Relaxed structures from a DFT study of Zn on Al's site near the interface of amorphous Al2O3 on amorphous In3GaZn2O8

They can include metastable forms and reference structures, such as a clean host or a free molecule. Learned potentials proposed many of the starting structures, and made any amorphous part.

A periodic cell (Al103Ga20In60O316Zn41, charge -1), relaxed in HSE06:
540
Lattice="11 11 0 -11 11 0 0 0 26.1985" pbc="T T T"
O -3.456 9.465 0.246
O 7.538 9.454 0.241
O 0.336 10.049 0.202
O 0.323 21.062 0.201
In -2.754 3.523 0.393
In -2.738 14.517 0.368
In 2.588 3.75 0.641
O -5.472 7.191 0.62
O 5.548 7.168 0.608
In 2.586 14.743 0.659
Zn -4.083 11.226 0.782
Zn 6.926 11.212 0.806
Zn -7.412 11.34 0.751
Zn 3.607 11.33 0.775
O -1.748 5.162 1.03
Ga -5.256 5.309 1.045
O -1.759 16.166 1.021
Ga -5.251 16.285 1.034
In 3.48 7.458 1.093
O 1.325 7.702 1.135
In -1.611 9.082 1.077
O -5.012 14.198 1.125
O 6 14.185 1.135
In 3.455 18.465 1.095
O 1.297 18.71 1.134
In -1.619 20.08 1.077
O 3.876 5.215 1.409
In 0.11 6.003 1.407
O 3.874 16.216 1.417
In 0.101 17 1.409
Zn 0.061 2.415 1.603
Zn 0.062 13.397 1.609
O -1.811 2.261 1.716
O -7.735 9.677 1.742
O -1.813 13.256 1.701
O 3.278 9.663 1.752
Zn -9.672 9.71 1.947
O -7.702 13.029 1.911
O 3.309 13.023 1.929
Zn 1.339 9.699 1.951
O 1.057 3.975 2.26
O 1.054 14.961 2.267
O -1.523 7.484 2.406
O -5.13 11.12 2.421
O 5.865 11.127 2.438
O -1.542 18.482 2.403
O -2.123 10.481 2.591
O 8.862 10.489 2.584
O -10.13 11.798 2.576
O 0.871 11.783 2.577
O -4.458 5.669 2.749
Zn -2.514 5.715 2.732
Zn -2.531 16.711 2.724
In -5.63 13.117 2.759
In 5.373 13.129 2.777
O -4.471 16.657 2.75
O -7.098 7.264 3.144
O 3.923 7.256 3.15
Zn 4.147 5.155 3.415
Zn 4.131 16.17 3.425
Ga -0.657 11.069 3.517
Ga 10.334 11.085 3.498
Ga -8.641 12.536 3.483
Ga 2.357 12.52 3.486
Zn -2.118 13.69 3.537
Zn -2.118 2.695 3.553
O 0.585 6.492 3.609
In -6.741 9.434 3.576
O 0.274 9.428 3.649
In 4.263 9.424 3.593
O 0.567 17.486 3.602
O 0.252 20.435 3.634
O -1.548 4.479 4.033
O -3.832 12.943 3.951
O 7.166 12.95 3.967
O -1.556 15.477 4.019
Ga -0.781 7.723 4.118
Ga -0.8 18.722 4.112
O -4.864 8.928 4.198
O 6.145 8.923 4.192
In -3.734 10.692 4.159
In 7.266 10.694 4.176
O -6.251 14.484 4.167
O 4.746 14.504 4.185
In 0.662 4.426 4.305
Zn 2.331 7.082 4.302
O -7.464 11.339 4.289
O 3.511 11.313 4.309
In 0.654 15.419 4.307
Zn 2.308 18.09 4.291
O -0.973 1.453 4.632
In -4.546 6.897 4.581
In 6.44 6.896 4.584
O -0.96 12.462 4.624
O 2.689 5.247 4.826
O 2.668 16.255 4.83
O 1.773 2.57 4.897
O 1.774 13.563 4.892
O -2.445 7.137 5.001
O -2.457 18.129 5.003
O -8.071 8.691 5.223
O 2.953 8.665 5.257
Zn 1.204 9.471 5.407
Zn 1.174 20.486 5.394
O -2.18 10.161 5.607
O 8.805 10.162 5.638
In -4.691 13.872 5.617
In 6.311 13.868 5.636
O -4.122 4.983 5.68
O -4.139 15.981 5.675
O -0.154 8.089 5.904
O -0.164 19.088 5.886
Zn -6.66 11.505 6.046
O -4.638 11.5 6.01
O 6.344 11.478 6.012
In -2.023 4.949 6.076
Zn 4.328 11.476 6.063
In -2.036 15.965 6.054
O -5.838 6.912 6.235
In 3.114 14.876 6.227
In 3.099 3.893 6.252
O 0.13 4.862 6.278
O 5.193 6.937 6.276
O 0.113 15.847 6.278
In -1.848 12.034 6.498
In 9.171 12.034 6.525
Zn 1.162 12.582 6.541
Zn 1.161 1.608 6.563
O -6.495 13.394 6.614
O 4.505 13.371 6.606
O -2.895 2.931 6.773
In -2.113 8.391 6.845
O -2.884 13.936 6.753
O 1.165 10.642 6.892
O -9.876 10.664 6.877
In -2.118 19.393 6.865
Zn 0.374 6.568 7.082
In -7.113 8.222 7.098
Zn 0.371 17.566 7.06
In 3.901 8.22 7.155
Zn -5.133 5.464 7.304
Zn -5.12 16.465 7.319
O -0.413 2.103 7.492
O -0.404 13.019 7.512
O 4.33 10.248 7.613
O -6.66 10.25 7.573
O -1.655 17.393 7.636
O -1.65 6.392 7.652
O 2.115 2.845 7.793
O 2.12 13.824 7.765
O 1.784 7.741 7.903
O 1.784 18.749 7.853
O -3.82 8.725 7.97
O 7.197 8.732 8.033
In -4.549 10.745 8.018
In 6.459 10.742 8.022
O 4.162 4.73 8.064
O 4.167 15.701 8.057
Ga 0.924 9.453 8.244
Ga 0.919 20.456 8.222
O -2.634 11.544 8.422
O 8.38 11.556 8.447
In -6.994 13.527 8.707
In 4.008 13.509 8.697
O -0.824 9.115 8.803
O -0.82 20.082 8.766
O -4.187 4.83 8.917
O -5.035 12.725 8.944
O 5.969 12.713 8.928
In -3.204 13.777 8.857
In 7.781 13.783 8.881
O -4.178 15.806 8.921
In 0.37 14.002 9.123
In 0.336 3.018 9.159
O -6.614 7.971 9.179
O 4.415 7.98 9.248
Zn -2.377 16.588 9.25
Zn -2.37 5.59 9.28
O -1.551 14.844 9.726
O -1.592 3.841 9.773
O -9.179 9.616 9.826
In -7.039 10.045 9.803
Zn 2.231 18.513 9.817
Zn 2.182 7.501 9.872
In -4.458 8.093 9.859
O 1.819 9.621 9.857
In 3.96 10.053 9.862
O -7.695 11.991 9.896
O 3.293 12.009 9.937
In 4.727 5.281 10.025
In 6.569 8.16 9.954
In 4.766 16.218 10.026
O -4.932 10.115 10.188
O 6.066 10.199 10.184
In -1.742 11.102 10.227
O -0.074 1.261 10.298
In 9.258 11.131 10.266
Ga -0.88 19.052 10.34
O -2.542 7.186 10.439
Ga -0.912 8.071 10.378
O -0.111 12.303 10.36
O 1.778 14.788 10.418
O -2.514 18.169 10.437
O 1.701 3.853 10.459
Zn -9.407 11.457 10.645
O 0.448 6.925 10.712
Zn 1.556 11.445 10.665
O -6.49 14.319 10.696
O 4.581 14.26 10.685
O 0.495 17.921 10.656
Zn 5.931 12.603 10.923
O -3.025 12.712 10.898
O 7.955 12.705 10.939
Zn -5.067 12.77 10.927
O 3.17 17.337 11.047
O 3.139 6.345 11.085
O -5.038 6.475 11.145
O 5.984 6.472 11.168
O -1.201 9.528 11.549
O -1.194 20.511 11.52
Ga 2.904 2.946 11.617
Ga 2.973 13.861 11.588
In -1.752 13.97 11.905
In 1.394 16.357 11.877
In -1.879 2.99 12.041
In 1.28 5.386 11.985
O -7.309 9.494 11.952
O 3.694 9.542 12.029
Zn -3.209 6.449 12.238
Zn -3.15 17.355 12.18
In -6.543 7.456 12.313
In 4.468 7.483 12.296
O -8.887 12.412 12.29
O 2.116 12.385 12.288
O -0.174 15.055 12.485
O -0.203 3.953 12.582
Zn -5.456 10.322 12.566
O -5.661 12.21 12.604
O -4.797 8.513 12.71
O 6.215 8.592 12.657
O 5.321 12.271 12.709
O -3.026 15.507 12.703
O -3.005 4.625 12.798
Zn 5.449 10.367 12.831
O 2.958 15.204 12.839
O 2.813 4.23 12.916
O -0.957 1.351 13.303
Ga -1.109 8.957 13.349
O -0.945 12.473 13.349
Ga -1.116 19.976 13.307
O -2.34 18.584 13.505
Ga 0.857 1.496 13.597
O -2.372 7.628 13.559
In -8.573 9.458 13.586
Ga 0.88 12.464 13.608
In 2.427 9.4 13.679
O 0.582 8.387 13.791
O 0.587 19.397 13.765
O 3.42 7.522 14.009
O 0.902 16.692 14.04
O 3.366 18.599 14.021
O 0.666 5.737 14.128
Ga 5.934 13.091 14.21
O -5.395 14.715 14.172
Al 0.01 15.215 14.216
Al -0.122 4.21 14.328
Ga -5.083 12.774 14.252
Al -3.675 15.099 14.279
O 7.748 13.39 14.383
O 5.742 14.929 14.393
Zn 3.875 15.432 14.42
Al -3.36 4.245 14.496
Zn 3.837 4.363 14.45
O -4.764 10.603 14.543
O -9.63 10.961 14.528
In 7.091 8.527 14.566
In -3.888 8.714 14.584
O 1.369 10.972 14.553
O -3.319 13.35 14.574
O 6.321 10.457 14.674
O 1.069 13.913 14.714
O 0.93 2.868 14.805
O 9.41 9.94 14.825
O -1.724 9.954 14.777
Al 0.707 18.101 14.977
Al 0.594 7.16 15.102
In 9.191 12.111 15.236
O -1.599 4.23 15.321
In -1.809 12.089 15.266
O -1.387 15.395 15.286
O -3.724 16.575 15.365
O -3.679 5.756 15.505
O 3.071 9.387 15.725
O -7.809 9.52 15.704
Al 3.637 7.626 15.846
O -6.077 12.601 15.789
O 4.059 5.759 15.933
Al -7.365 7.663 15.861
O 5.627 7.666 15.905
O -5.425 7.754 15.933
O 5.288 12.6 15.937
O 4.032 16.823 15.902
O -0.847 18.223 15.881
Zn -6.091 10.69 15.955
Al -2.056 16.898 15.995
O -0.844 7.488 16.063
O 1.918 6.906 16.213
Al -9.208 10.542 16.24
O 1.911 17.954 16.225
O 2.972 3.561 16.323
Al 1.857 10.569 16.264
Al 6.158 11.079 16.288
O 3.067 14.575 16.275
Al -1.268 19.951 16.293
Al 5.774 5.838 16.435
Al -5.26 5.892 16.406
Al -2.309 6.557 16.403
Al -1.427 9.38 16.511
Al 1.316 13.664 16.485
Al 1.226 2.654 16.584
O 8.047 8.504 16.602
O -0.467 13.067 16.647
Al 2.356 5.226 16.694
O -2.994 8.302 16.664
Al 2.397 16.241 16.703
O -0.599 2.052 16.775
O 7.836 11.441 16.772
O 0.316 9.857 16.933
O -8.929 12.13 16.871
O 2.179 12.184 16.856
Al -6.499 13.852 16.932
O 0.292 20.693 16.895
O 0.632 4.375 16.998
O -2.376 10.927 17.012
Al 4.573 13.89 16.963
O 0.727 15.345 17.027
Al -1.257 3.724 17.177
Al -1.157 14.593 17.231
O -5.246 15.128 17.224
O 5.704 15.239 17.266
O 5.497 9.863 17.383
Al -4.583 8.33 17.54
Al 6.513 8.288 17.469
O -5.594 9.814 17.565
O -2.163 16.101 17.589
O -2.132 5.307 17.681
O -2.911 13.694 17.656
O 8.023 13.968 17.756
O -7.208 7.74 17.891
O 3.847 7.774 17.854
O -4.42 17.468 17.936
O -4.439 6.467 17.987
Al -3.762 4.506 18.132
Al -3.702 15.221 18.098
O -8.445 10.245 18.222
O 2.61 10.303 18.221
Al 4.084 9.425 18.328
Al -2.953 12.036 18.268
Al 7.915 12.311 18.303
O 2.511 5.342 18.445
O -6.786 13.018 18.439
Al -6.987 9.361 18.474
O 4.23 13.08 18.467
O 2.552 16.316 18.46
Al 0.836 9.68 18.646
O 1.433 2.609 18.718
Al -8.455 12.139 18.699
Al 2.58 12.169 18.706
Al 0.808 20.633 18.652
O 1.456 13.591 18.809
Al 2.678 7.002 18.931
Al 1.047 4.416 19.035
Al 1.091 15.383 19.044
Al 2.659 17.96 18.987
O -0.793 3.567 19.091
O -4.446 11.6 19.149
O 6.479 11.669 19.144
O -0.787 14.509 19.091
O 1.319 8.068 19.163
O 6.806 8.575 19.229
O -0.87 9.151 19.233
O 1.294 19.023 19.174
O -0.879 20.124 19.247
O -4.198 8.565 19.289
O 9.3 11.943 19.342
Al -0.145 1.91 19.425
O 0.038 5.829 19.439
O 0.032 16.779 19.419
O -10.248 11.241 19.507
O -1.659 11.953 19.489
Al -0.104 12.884 19.529
O 0.799 11.236 19.567
Al -3.822 17.82 19.623
Al -3.822 6.847 19.727
O -3.533 15.681 19.818
O -3.558 4.798 19.884
Al -1.584 5.099 19.855
Al -0.357 7.503 19.892
Al -5.882 12.543 19.914
Al -1.586 16.036 19.863
Al -0.38 18.458 19.89
O -2.101 6.868 20.023
Al 5.087 12.594 19.968
O -2.112 17.801 19.97
O 4.523 9.405 20.124
O -6.503 9.36 20.215
Al 6.369 10.037 20.25
Al 9.457 10.41 20.225
Al -4.613 10.04 20.269
Al -1.519 10.388 20.285
O -7.648 11.894 20.373
O 3.362 11.932 20.4
O 3.419 6.816 20.523
O 3.393 17.818 20.58
O 5.927 6.41 20.836
O 1.806 4.341 20.866
O -5.106 6.436 20.907
O -5.114 13.853 20.946
O 1.813 15.349 20.905
O 7.954 10.246 21.039
O 5.894 13.879 20.991
O -3.03 10.2 21.083
O 0.431 1.944 21.192
Al -6.203 7.808 21.344
Al 4.816 7.796 21.268
O 0.445 12.926 21.277
Al -4.878 15.654 21.28
Al 6.115 15.68 21.332
Al -10.078 11.234 21.406
Al 0.95 11.213 21.449
O -5.43 11.394 21.356
O 5.571 11.406 21.369
O -8.954 9.867 21.538
Al -7.232 10.524 21.479
Al 3.797 10.532 21.461
O -1.204 4.687 21.568
Al 2.915 5.522 21.6
O 0.122 7.49 21.608
O 2.089 9.864 21.564
O -1.195 15.651 21.573
O 0.104 18.46 21.604
O -0.576 10.406 21.744
O 10.385 10.448 21.705
Al 2.908 16.526 21.663
Al 1.333 3.129 22.047
O -4.869 8.814 22.035
O 6.143 8.818 21.953
Al 1.36 14.125 22.084
O 4.333 4.604 22.183
O 4.325 15.606 22.239
Al -4.511 12.719 22.276
Al 6.497 12.713 22.306
Al 1.684 8.177 22.373
Al 1.657 19.182 22.378
Al 0.064 5.791 22.458
Al 0.064 16.772 22.474
O -7.435 8.294 22.611
O 3.605 8.258 22.573
Al 7.528 9.611 22.622
Al -3.467 9.591 22.665
O -2.854 13.309 22.682
O 8.153 13.326 22.686
O -3.845 4.881 22.843
O 1.842 6.314 22.759
O -3.845 15.861 22.803
O 1.826 17.331 22.799
Al -2.192 15.12 22.946
Al -2.184 4.154 22.953
O -8.279 13.45 22.988
O 2.733 13.431 23.025
O 0.572 4.055 23.295
O 3.972 10.938 23.28
O -7.043 10.959 23.273
O 0.594 15.064 23.316
Al -0.564 10.002 23.433
O 0.994 11.423 23.448
O -10.024 11.458 23.404
O -2.055 19.928 23.44
Al -0.583 21.03 23.396
O -2.043 8.917 23.479
O 7.003 11.102 23.546
Al -6.884 14.421 23.486
Al 4.122 14.407 23.524
O -3.989 11.104 23.565
O -1.233 5.906 23.717
O -5.443 13.401 23.666
O 5.566 13.397 23.696
O -1.242 16.907 23.708
Al -8.39 11.888 23.849
O 0.703 19.838 23.848
O 0.727 8.808 23.86
Al 2.63 11.86 23.876
O 4.973 6.429 24.1
O -6.029 6.471 24.108
Al -4.486 5.784 24.242
Al -6.907 7.93 24.228
Al 4.11 7.897 24.2
Al -2.49 12.498 24.237
Al -4.476 16.76 24.213
Al -5.616 10.824 24.326
Al 5.396 10.802 24.33
Al 8.538 12.548 24.251
Al -1.79 7.39 24.404
Al -1.794 18.402 24.374
O 9.804 11.336 24.547
O -1.681 3.383 24.596
O -1.194 11.324 24.56
O -1.674 14.374 24.586
O -3.485 7.139 24.839
O -5.674 9.131 24.835
O 5.347 9.099 24.802
O -3.483 18.123 24.812
Al 0.062 3.826 24.942
Al 0.063 14.818 24.952
Al 0.504 0.593 25.335
O 2.791 8.035 25.346
Al 0.515 11.587 25.346
O -7.012 14.394 25.277
O 3.996 14.379 25.31
O 2.764 19.053 25.356
O -8.679 11.604 25.524
O -4.418 4.654 25.603
Al 0.989 8.396 25.616
O 2.338 11.602 25.554
O -3.561 12.795 25.635
O 7.448 12.795 25.642
Al -5.332 13.595 25.57
Al 5.669 13.563 25.593
O -4.416 15.618 25.568
Al 0.964 19.413 25.611
O 0.425 2.309 25.841
O -0.77 7.762 25.788
Al -4.502 8.226 25.815
Al 6.51 8.206 25.799
O 5.18 11.746 25.826
O -5.835 11.775 25.815
O 0.433 13.303 25.848
O -0.788 18.778 25.768
O 1.011 4.914 25.958
O 1.008 15.909 25.972
